Simulation summary

DFT-r2SCAN run on NaNp2F8 in P-1 finished: N(EF) including spin-orbit coupling = 0.74 per eV per atom
DFT-r2SCAN run on SrMgZrPt2 in I-4m2 finished: N(EF) including spin-orbit coupling = 0.67 per eV per atom
DFT-r2SCAN run on IrGa2Al in Cmcm finished: N(EF) including spin-orbit coupling = 0.33 per eV per atom
DFT-r2SCAN run on PdAu3In2 in C2/m finished: N(EF) including spin-orbit coupling = 0.29 per eV per atom